compound & symmetry & method & calculated E_g [eV] \\
\hline
Lu2YN3 & Immm & HSE06 hybrid DFT & 0.94 \\